Computed values

- orthorhombic Pd₂Ni₃GeSi₃ [Amm2, orthorhombic]: DFT-PBEsol V/N 13 Å3/atom
- orthorhombic V₃CrAl₅ [Imm2, orthorhombic]: PET-OMat-S (machine-learned potential) V/N 14 Å3/atom
- tetragonal LaZnSi [I4̄m2, tetragonal]: DFT-PBEsol V/N 22 Å3/atom
- Cs2O8IBr [I-4m2]: MACE-MPA-0 (machine-learned potential) V/N 24 Å3/atom
- La3Al5SnO14 [P321]: DFT-r2SCAN V/N 13 Å3/atom
- monoclinic La₄PdPS₂ [P2/m, monoclinic]: DFT-PBEsol V/N 26 Å3/atom
- tetragonal LuNbSi [P4/nmm, tetragonal]: DFT-r2SCAN V/N 20 Å3/atom
- SrNiSn2Pb [Imm2]: PET-OMat-S (machine-learned potential) V/N 26 Å3/atom